First-principles data

With r2SCAN, we obtain for LaFeNiSi2 [I-4m2] an average spin moment per Fe atom including induced moments of 2.4 μ_B.

Calculations on Fr₂AgSbI₆ [No. 225] with r2SCAN+rVV10 yield an energy above the hull (EAH) of 11 meV atom⁻¹, a density of 5.62 g/cc and a formation energy E_f calculated with spin–orbit coupling (SOC) of -0.921 eV/atom.

With r2SCAN, we obtain for Sc₃Cu₈In [No. 156] a formation energy of -0.3 eV/atom.

With HSE06, we obtain for FeNi [No. 62] a calculated E_g of 0.0 eV.

With r2SCAN, we obtain for BaPd₃Au₉ [No. 12] an ω_p of 4.28 eV, a root-mean-square Fermi velocity of 6.39 ×10⁵ m/s, a product of resistivity and mean free path of 18.6 ×10⁻¹⁶ Ω m², a lowest free-carrier plasma energy of 3.71 eV, a maximum plasma frequency of 4.69 eV and a ρλ product along the best axis of 16.2 ×10⁻¹⁶ Ω m².

With r2SCAN, we obtain for BiRuO₄ [No. 14] a nearest-neighbour Ru–O distance of 1.88 Å and a nearest-neighbour Bi–O distance of 2.26 Å.

With r2SCAN+rVV10, we obtain for C14H14F2N2NiO10S2 [P-1] an electric field gradient (EFG) V_zz at fluorine nuclei of 27.2 ×10²¹ V/m² and a η of the EFG at F of 0.21.

With r2SCAN+U, we obtain for MgNiSnO₄ [No. 74] a mean atoms-in-molecules (AIM) charge on Mg of 1.75 e, a mean atoms-in-molecules (AIM) charge on Ni of 1.31 e, a mean atoms-in-molecules (AIM) charge on Sn of 2.53 e and a mean atoms-in-molecules (AIM) charge on O of -1.40 e.

With HSE06, we obtain for Li₃CuU₂S₆ [No. 2] a calculated direct band gap of 2.19 eV.

Calculations on C₁₃H₁₂Cl₂O₅ [No. 4] with r2SCAN+rVV10 shifted to the HSE06 gap yield a refractive index n (λ → ∞) of 1.80, an ε_∞ of 3.24, an index of refraction at 589 nm of 1.86, a double refraction at long wavelengths of 0.365, a Δn(589 nm) of 0.450 and a reciprocal dispersive power of 16.

Calculations on AgGa₃Al₂ [No. 12] with r2SCAN yield an absorption cross section per particle volume (C_abs/V) for a small sphere immersed in water, 400 to 700 nm of 4.1 μm²/μm³ and an absorption cross section per particle volume (C_abs/V) for a small sphere immersed in water, 700 to 1350 nm of 1.0 μm²/μm³.

With r2SCAN, we obtain for CaMg3Ag [Cmmm] a bulk modulus B of 40 GPa.

With r2SCAN shifted to the HSE06 gap, we obtain for AgHfO(AsO₄) [No. 15] a direct absorption onset at α = 1 μm⁻¹ of 4.39 eV, a calculated offset of the absorption onset above the band gap of 0.68 eV, a direct absorption onset at α = 10 μm⁻¹ of 5.52 eV, a direct absorption coefficient at 589 nm of 0.00 per μm and an ideal PCE at 0.5 μm absorber thickness (direct transitions only) of 0.0 %.

With r2SCAN, we obtain for Zr₃Ru₄Sb [No. 166] an ε_1 at 633 nm of 13 and an Im(ε) at 633 nm of 21.

With r2SCAN+rVV10, we obtain for Er₂CI₂ [No. 164] a hole effective mass m_h* in the (001) plane of 0.51 m₀ and a c-axis hole effective mass of 3.2 m₀.

Calculations on Ni₂MnAl [No. 139] with r2SCAN yield a magnetic moment per atom of 1.2 μ_B/atom.

Calculations on cubic pyrochlore cadmium pyroniobate with r2SCAN yield a mean atoms-in-molecules (AIM) charge on Cd of 1.37 e, a mean atoms-in-molecules (AIM) charge on Nb of 2.93 e and a mean atoms-in-molecules (AIM) charge on O of -1.23 e.

With r2SCAN, we obtain for NiPt₃Zn₂ [No. 123] a D(E_F) of 0.42 per eV per atom.

Calculations on K2USb2Se6 [C2/m] with r2SCAN+rVV10 yield an electron effective mass m* of 24.00 m₀.

With r2SCAN+rVV10, we obtain for SrPd₄Bi₁₂ [No. 204] a bulk modulus B of 70 GPa.

Calculations on Mg₃₀NiAlO₃₂ [No. 123] with r2SCAN+U yield a magnetic moment per atom of 0.0 μ_B/atom.

Calculations on C₁₃H₁₃BrO₄S [No. 2] with HSE06 yield a calculated direct band gap of 4.48 eV and a calculated E_g^SOC of 4.39 eV.

Calculations on Ti2RhIr5 [Amm2] with r2SCAN yield a D(E_F) of 0.70 per eV per atom.

With r2SCAN, we obtain for AuInSn [No. 131] an absorption cross section per particle volume (C_abs/V) for a small sphere immersed in water, 400 to 700 nm of 12 μm²/μm³ and an absorption cross section per particle volume (C_abs/V) for a small sphere immersed in water, 700 to 1350 nm of 3.0 μm²/μm³.